Calculated properties

We ran HSE06 (partly with r2SCAN force constants) + T-matrix and Boltzmann transport on Cl on O's site in β-Ga2O3 (C2/m) (threefold (two octahedral Ga neighbors) O site, charge +1, no free-carrier scattering, 1e20 defects/cm³, averaged over directions) (remark: the same calculation in r2SCAN missed its lab check on dopants that give free carriers; the defect's scattering is probably a little low) and found that its lattice thermal conductivity κL at 200 K is 23.4 W/(m K), its lattice thermal conductivity κL at 400 K is 10.8 W/(m K) and its lattice thermal conductivity κL at 600 K is 7.21 W/(m K).
We ran ωB97M(2)//PBE0-D3(BJ) on the gas-phase reaction La(NEt2)3 + NH3 → La(NH2)(NEt2)2 + HNEt2 (remark: not checked against measurements) and found that its ΔH_298K for the reaction is 6.0 kJ mol⁻¹.
We ran ωB97M-V//ωB97X-D3(BJ) on gas-phase dissociative attachment (e + SiOF(OH) → OH⁻ + SiOF) (remark: not checked against measurements) and found that its 0 K thermochemical threshold energy is 3.61 eV.
When the gas-phase dissociation PCl2(NEt2) → PCl(NEt2) + Cl is calculated with ωB97M-V//ωB97X-D3(BJ) (remark: not checked against measurements), the dissociation energy at 0 K is 3.57 eV.
We ran r2SCAN-D4//ωB97X-D3(BJ) on the gas-phase dissociation MoCp(allyl)(CO) → Mo(allyl)(CO) + Cp (remark: not checked against measurements; a ground state's spin is unsure) and found that its dissociation energy at 0 K is 4.29 eV.
We ran RPBE//rev-vdW-DF2 on the reaction RhCp(CO)2* + H* → Rh(CO)2* + CpH* on Al/Rh-terminated RhAl(110) (remark: the saddle has no imaginary mode on a rigid slab; the saddle is only one stage's, and another may be higher; the barrier may be too low, as DFT didn't follow the whole path; DFT didn't follow the whole path) and found that its barrier height from the separately adsorbed reactants is 1.19 eV.
We ran r2SCAN + Landauer transport on a twin boundary on the (11-24) plane of WC-type MoP (remark: this method missed its lab check on pure metals' clean boundaries) and found that its specific resistance is 1.44 fΩ m², its mean electron reflection probability is 51.1 % and its Landauer conductance per unit cross-sectional area is 0.3550 ×10¹⁵ S/m².
We ran ωB97M-V/SMD//B3LYP-D4 on the wet-etch step in which H3PO4 in water breaks the Ga-As bond of the GaAs cluster model Ga(OH)2(H2O)-AsH2 (1 further explicit water, etchant at 1 mol/L, a path on which the metal first binds the new group) (remark: this method missed its lab check; the metal has fewer neighbors than in many solids, so may react far more easily than its film; the metal may hold too few waters; ωB97M-V's barriers on metals are below measured ones) and found that its free energy of activation ΔG_act (25 °C, max. rise from reactants or any prior minimum) is 67.3 kJ mol⁻¹ and its common logarithm of the transition-state theory (TST) rate per bond per second in 1 molar etchant at 25 °C is 1.0.
We ran HSE06-D3(BJ)//r2SCAN+rVV10 on the etch step (*Si)2SiCl2 + F2(g) → (*Si)SiCl2F + *SiF (F2 breaking the Si-Si back bond; once the site has reacted with 1 Cl2) on Si(111) covered by 1 ML Cl (one per top Si atom) (surface unit cell of 1.15 nm²) (remark: not checked against measurements; an adsorbed atom starts beneath the surface; includes the strain of a crowded layer) and found that its reactant adsorption energy before reaction (negative means binding) is -0.02 eV and its reaction energy from the separated reactants to the product, at the best site found is -7.37 eV.
We ran r2SCAN + Boltzmann transport with a constant mean free path on tetragonal BaGa4 (I4/mmm) (r²SCAN geometry) (remark: not checked against measurements) and found that its orbital MR (B ⊥ I, Bλ = 100 T nm, three-axis average) is 4.9 %, its orbital MR (B ⊥ I, Bλ = 1000 T nm, three-axis average) is 73 %, its longitudinal Lorentz-force magnetoresistance Δρ/ρ0 (three-axis mean, B × mean free path = 100 T nm) is 2.9 % and its longitudinal Lorentz-force magnetoresistance Δρ/ρ0 (three-axis mean, B × mean free path = 1000 T nm) is 30 %.
When Co in an interstitial position (Co_i) in tetragonal TiAlN2 (I41/amd) (chemically ordered alloy) is calculated with DFT-r2SCAN (remark: not checked against measurements), the dissolution energy of Co, referenced to bulk Co is 6.43 eV.
We ran r2SCAN+rVV10 on MeOH adsorbed on bare β-Si3N4(0001) (coverage 0.67 per nm², reacted: split into CH3O (on Si) and H (on N), 1 O-H bond opened) (remark: the surface is metastable, as it has a lower form) and found that its Bader net charge of the original adsorbate is -0.42 e and its adsorbate-induced shift of the vacuum level is -0.28 eV.
When MoOCl⁻ formation by electron attachment to gas-phase MoOClBr with loss of a neutral bromine atom is calculated with CCSD(T)//ωB97X-D3(BJ) (remark: not checked against measurements; some of this molecule's thresholds have a large triples correction; a ground state's spin is unsure), the 0 K thermochemical threshold energy is 2.23 eV.
When an ordered monolayer of the silanetriol C18H40O3Si (O-H* + R-Si(OH)3 → O-Si(OH)2R* + H2O, R = octadecyl) on 4H-SiC(0001), with one OH on each top Si atom (4.88 molecules/nm², 2 per cell) is calculated with r2SCAN+rVV10 on rev-vdW-DF2 geometries (remark: not checked against measurements; on the hexagonally stacked one of this polytype's two terraces; the silanes aren't cross-linked), the ΔE_rxn per molecule (vs uncoated surface + gas, negative if favourable) is -1.27 eV.
When a freestanding ZrO2 membrane with (100) faces and 2 cation layers, derived from the polar oIII polymorph (Pca2_1) (polar axis ∥ c, surface O-to-F exchange (2 F per O) at a coverage of 2 exchanged O per 26 Å² on each face) is calculated with r2SCAN+rVV10 (remark: not checked against measurements), the average Bader charge per cation in cation layer 1 from each surface, both sides averaged is 2.77 e.
We ran PBEsol on rescaled r2SCAN geometries on P trapped at a vacancy in Ir (Fm-3m) (P next to 12 Ir, including the vacancy's formation, P taken from P2 gas) (remark: not checked against measurements) and found that its heat of solution without zero-point correction is -0.10 eV and its solution energy E_sol with r²SCAN ZPE is -0.10 eV.
When a complex of a B-on-Ge substitution and H in an interstitial position (B_Ge–H_i) in zinc-blende Si0.5Ge0.5 (F-43m) (an ordered alloy, charge -1, spin 1/2, about C3v symmetry, nucleus: Si with 4 Ge at 2.40 Å, 8.09 Å from the atom with the most spin, mean of 3 alike) is calculated with PBEsol on HSE06 geometries (remark: this charge is never the stable one; probably depends on the cell's size), the ∫(ρ↑ − ρ↓) dV over the atom's Voronoi cell is 0.010 electrons.
We ran r2SCAN+rVV10 on a surface O atom (bonded to 2 H and Hf; donating an H bond to F, donating an H bond to O; 1.2 Å below the adsorbate-free surface's top heavy atom) beside intact adsorbed BF3 on a-HfO2 functionalized with OH at 6.7 groups/nm² (coverage 0.84 × 10¹⁴ cm⁻²) (remark: one small patch, and a learned potential made the glass; a bond of the surface opens) and found that its distance from O to its nearest bonded H neighbour is 0.98 angstrom, its largest bonded O–H distance is 1.02 angstrom, its oxygen–hafnium bond length is 2.16 angstrom, its r(H···O) as hydrogen-bond donor is 1.57 angstrom and its r(H···F) as hydrogen-bond donor is 1.70 angstrom.
We ran DFT-r2SCAN on a hydroxyl's H at interstitial H (charge +1) in amorphous In-Ga oxide (In:Ga = 1:1) (remark: such values missed their lab check, which had only other elements; a learned potential made the glass; some sites include a lasting rearrangement of the glass) and found that its absolute ²H quadrupole coupling constant C_Q, averaged over 16 sites is 0.226 MHz, its magnitude of the ²H NQCC C_Q, lowest of 16 sites is 0.123 MHz, its ²H quadrupole coupling e²qQ/h (C_Q), largest magnitude among 16 sites is 0.290 MHz, its ²H C_Q magnitude std. dev. (1σ, 16 sites) is 0.046 MHz, its size of the quadrupole coupling C_Q of ²H (mean over the 3 sites where its O is bonded to 2 In) is 0.241 MHz and its ²H nuclear quadrupole coupling constant C_Q for H on O coordinated to 2 In and 1 Ga (mean absolute value, 5 sites) is 0.239 MHz.
When the reaction O-H* + WF6 → O-WF5* + HF at a full inhibitor layer of (dimethylamino)trimethylsilane (bound by SiMe3(NMe2) + H* → SiC3H9* + C2H7N; 2.8 per nm²), less one molecule per cell, on amorphous SiO2 with 4.1 OH per 100 Å² of surface (1.45 nm² surface unit cell) is calculated with r2SCAN+rVV10 (remark: one patch of a glass that a learned potential made; the slab has a lower form), the transition-state H–F distance (reacting atoms) is 1.11 angstrom, the transition-state W–O distance (reacting atoms) is 2.05 angstrom, the transition-state O–H distance (reacting atoms) is 1.28 angstrom and the transition-state W–F distance (reacting atoms) is 2.16 angstrom.
When a Zn atom (bonded to 5 O; to 6 O without the defect; 2.04 Å from the defect) at an O vacancy (charge 0; the missing O was bonded to 1 Ga and 3 Zn; nearest metals Zn at 1.4 Å, Ga at 1.6 Å, Zn at 2.0 Å, Zn at 2.0 Å and Ga at 3.1 Å) in a-In–Ga–Zn–O with cation ratio In:Ga:Zn = 1:3:2 is calculated with DFT-r2SCAN (remark: not checked against measurements; a learned potential made the glass; with the core hole its sign may differ), the initial-state Zn 1s core-level binding energy shift relative to the Zn average in the defect-free film is 0.18 eV and the defect-induced initial-state shift in the Zn 1s binding energy of the same atom is 0.65 eV.
We ran harmonic transition-state theory on rev-vdW-DF2 on the transfer of one oxygen atom from CH3C(O)CHC(CH2)O* to the surface, leaving CH3CCHC(CH2)O*, on Co/Si-terminated CoSi(100) with Si preadsorbed at an areal density of 15.4 nm⁻² (1.17 nm² surface supercell) (remark: this method missed its lab check on clean surfaces' barriers; the surface itself rearranges; an adsorbed state may be short-lived; the layer rearranges into a higher form than its reference, and a lower one may exist) and found that its log10 of the rate constant of the forward reaction in s⁻¹ at 200 °C is 9.1, its log10 of the rate constant of the forward reaction in s⁻¹ at 300 °C is 9.8 and its log10 of the rate constant of the forward reaction in s⁻¹ at 400 °C is 10.3.
We ran optB88-vdW//rev-vdW-DF2 on SiH3-covered Si-terminated IrSi(011) (cell axes b < a < c) (1.57 nm² surface supercell) (remark: not checked against measurements; at best metastable in rev-vdW-DF2; lies above a mixture of thinner and denser layers in rev-vdW-DF2) and found that its average formation energy per adsorbed species at 8.3 per square nanometre, relative to SiH4 and H2 in the gas phase is -0.66 eV.
When the elementary step H2O* + O* → 2OH* on NiAl(110) with mixed Al/Ni termination is calculated with harmonic transition-state theory on RPBE//rev-vdW-DF2, the lg(kf/s⁻¹) at 200 °C, site-normalised, unit coverages is 9.2, the lg(kf/s⁻¹) at 300 °C, site-normalised, unit coverages is 9.7, the lg(kf/s⁻¹) at 400 °C, site-normalised, unit coverages is 10.1 and the log10 of the reverse reaction rate per site in s⁻¹ at unit coverages and 300 °C is 9.7.
We ran DFT-HSE06 on Cr on Zr's site in HfZrO4 (P-1) (an ordered alloy) (remark: this method missed its lab check on levels) and found that its zero-phonon line for electron capture in charge state 0 is 3.94 eV, its reorganization energy for electron capture by the q = 0 defect is 1.26 eV, its mean phonon energy ħω for electron capture at q = 0 is 78 meV, its lower-bound Huang-Rhys factor for capture of an electron by the defect with charge 0 is 16.2, its classical electron capture barrier for charge state 0 is 1.43 eV and its emission maximum assuming radiative electron capture by a center of charge 0 is 2.69 eV.
We ran HSE06 on r2SCAN geometries on a Zn atom (bonded to 4 O; 2.18 Å from the defect) at interstitial H (charge +1; as a hydroxyl; nearest metals Zn at 2.2 Å, Zn at 2.3 Å, In at 2.7 Å, In at 2.7 Å and In at 2.8 Å) in amorphous In-Ga-Zn oxide (In:Ga:Zn = 4:1:1) (remark: such values missed their lab check; a learned potential made the glass; includes a lasting rearrangement of the glass) and found that its ⁶⁷Zn C_Q is 18.6 MHz.
When the reaction O2* → 2 O* on Mo/Si-terminated tetragonal MoSi2(110) is calculated with optB88-vdW//rev-vdW-DF2 (remark: the same calculation in rev-vdW-DF2 missed its lab check; it probably has a faster way to split; the saddle is mainly another motion than the bond's breaking), the barrier height from the adsorbed reactant to the transition state is 0.12 eV and the energy of the activated complex relative to the reactant in the gas phase is -2.76 eV.
We ran ωB97M-V//ωB97X-D3(BJ) on gaseous Mo(MeCp)(CO)2(NO) (name: dicarbonyl(methylcyclopentadienyl)(nitrosyl)molybdenum) (remark: not checked against measurements; the double hybrid and the other functionals disagree) and found that its IP_vert is 7.66 eV and its adiabatic ionization energy (AIE) is 7.29 eV.
We ran DFT-HSE06 on interstitial Na in rutile TiO2 (P42/mnm) (remark: a lower state may be missing; this method missed its lab check on levels) and found that its ZPL energy for hole capture by the 0 charge state is 3.24 eV, its relaxation energy E_rel (hole capture, initial charge 0) is 0.84 eV, its average phonon energy for hole capture in charge state 0 is 82 meV, its lower limit on the Huang–Rhys factor for hole capture by a center of charge 0 is 10.2, its classical nonradiative hole-trapping barrier (defect charge 0 before capture) is 1.73 eV and its peak emission energy Eem for hole capture at charge 0 (if radiative) is 2.41 eV.
When the band of the symmetric Si-C stretch of CH3 bonded to Si (mixed with the motion of the slab's own bonds; rock of CH3 bonded to Si; one mode per cell) at the reacting site after the step O-H* + SiMe3(NMe2) → O-SiMe3* + HNMe2 on Al2O3 (amorphous, surface OH: 7.2 nm⁻²) (1.1 nm² supercell) is calculated with DFT-PBEsol (remark: not checked against measurements; one small patch, and a learned potential made the glass; the product may have lower forms), the IR intensity per cell with the field normal to the surface is 4.2 km/mol.
When the reaction Ru(cyclo[C(CH(CH2)(CH3))CHCHC(CH3)CHCH])(chd)* → Ru(chd)* + cyclo[C(CH(CH2)(CH3))CHCHC(CH3)CHCH]* on Ru(10-15) (chd: 1,3-cyclohexadiene) is calculated with optB88-vdW//rev-vdW-DF2 (remark: this method puts whole depositions too far uphill), the energy of reaction with all species adsorbed separately is -1.10 eV.
We ran LAK on r2SCAN geometries on a Ga atom (bonded to 4 O; 2.48 Å from the defect) at interstitial H (charge -1; as a hydroxyl; nearest metals Ga at 2.5 Å, Ga at 2.7 Å, In at 2.7 Å, Zn at 2.7 Å and Ga at 2.8 Å) in non-crystalline InGaZnO4 (remark: such values missed their lab check; a learned potential made the glass; it may ionize in a larger cell; metals trap two of the electrons, and in HSE06 such forms are almost never as stable as charge +1; includes a lasting rearrangement of the glass) and found that its ⁷¹Ga NMR quadrupolar coupling parameter C_Q is 18.6 MHz.